DFT results

formula, symmetry, method, result
Gd(SH)2Cl, P21/m, r2SCAN+rVV10 shifted to the HSE06 gap, long-wavelength refractive index 2.12; high-frequency dielectric constant 4.50; n(589 nm) 2.19; birefringence Δn at long wavelengths 0.015; optical anisotropy Δn (589 nm) 0.026; Abbe's number 22
potassium thorium tin telluride (K2ThSnTe4), No. 10, r2SCAN+rVV10 shifted to the HSE06 gap, long-wavelength refractive index 2.83; high-frequency dielectric constant 7.98; n(589 nm) 3.51; birefringence Δn at long wavelengths 0.438; optical anisotropy Δn (589 nm) 1.096; direct absorption edge (α = 1 μm⁻¹) 2.15 eV
lead scandium indium chloride (PbScInCl6), No. 149, r2SCAN shifted to the HSE06 gap+SOC, long-wavelength refractive index 1.94; high-frequency dielectric constant 3.78; n(589 nm) 2.02; birefringence Δn at long wavelengths 0.060; optical anisotropy Δn (589 nm) 0.069; Abbe's number 17
Fr2LiAsO4, No. 36, r2SCAN shifted to the HSE06 gap, long-wavelength refractive index 1.71; high-frequency dielectric constant 2.94; n(589 nm) 1.73; birefringence Δn at long wavelengths 0.006; optical anisotropy Δn (589 nm) 0.006; Abbe's number 52
Pb2Cu7(AsO4)6, No. 2, r2SCAN shifted to the HSE06 gap, long-wavelength refractive index 1.95; high-frequency dielectric constant 3.79; n(589 nm) 2.00; birefringence Δn at long wavelengths 0.090; optical anisotropy Δn (589 nm) 0.108; Abbe's number 21
manganese platinum fluoride (MnPtF6), No. 148, r2SCAN+U shifted to the HSE06 gap, long-wavelength refractive index 1.80; high-frequency dielectric constant 3.23; n(589 nm) 1.88; birefringence Δn at long wavelengths 0.053; optical anisotropy Δn (589 nm) 0.070; Abbe's number 10
francium silver oxide (FrAgO), No. 139, r2SCAN+rVV10 shifted to the HSE06 gap, long-wavelength refractive index 2.01; high-frequency dielectric constant 4.03; n(589 nm) 2.10; birefringence Δn at long wavelengths 0.133; optical anisotropy Δn (589 nm) 0.171; direct absorption edge (α = 1 μm⁻¹) 3.06 eV
Ba6P3Cl2, No. 12, r2SCAN+rVV10 shifted to the HSE06 gap, long-wavelength refractive index 2.56; high-frequency dielectric constant 6.53; n(589 nm) 2.81; birefringence Δn at long wavelengths 0.117; optical anisotropy Δn (589 nm) 0.187; direct absorption edge (α = 1 μm⁻¹) 0.94 eV